First-principles data

At the r2SCAN level, cleavage through a sheet of interstitial B in the (100) plane of Mo (Im-3m) (2.52 B per nm² or 1 per 4 primitive cells of the plane, neutral cell, cut between atomic planes 1.58 Å apart) (remark: r2SCAN probably overstates the clean faces' magnetism) shows a largest atomic magnetic moment (at a rigid opening of 1.4 Å) of 0.50 μB, a largest atomic magnetic moment (at a rigid opening of 2.2 Å) of 0.78 μB and a largest atomic magnetic moment (rigidly separated, far apart) of 0.78 μB.
At the PBEsol on rescaled r2SCAN geometries level, a substrate-free layer, 0.93 nm thick, parallel to the (0001) plane of hexagonal Ti (P63/mmc, no. 194) (4-layer slab) (remark: the relaxation wasn't fully converged; functionals differ widely on its moments) shows a largest atomic magnetic moment of 0.37 μB, a lowest atomic magnetic moment (negative if opposed to the largest) of -0.04 μB and a net sum of the atomic magnetic moments (per 4-atom cell) of 0.66 μB.
According to RPBE on rescaled r2SCAN geometries, a freestanding [100]-oriented nanowire, 0.61 nm in diameter, of orthorhombic Ru2Si (Pnma, no. 62) (wire stoichiometry Ru8Si4, 12 atoms in the 1D unit cell) (remark: functionals differ widely on its moments) has a largest atomic magnetic moment of 0.79 μB, a lowest atomic magnetic moment (negative if opposed to the largest) of -0.79 μB and a net sum of the atomic magnetic moments (per 12-atom cell) of 0.01 μB.
At the r2SCAN level, (111) cleavage of cubic TaC (Fm-3m, no. 225) (cleaved between atomic layers 1.29 Å apart, one surface C-terminated and the other Ta-terminated) (remark: r2SCAN probably overstates the clean faces' magnetism) shows a largest atomic magnetic moment (at a rigid opening of 2.6 Å) of 0.29 μB, a largest atomic magnetic moment (at a rigid opening of 3.6 Å) of 0.36 μB and a largest atomic magnetic moment (rigidly separated, far apart) of 0.39 μB.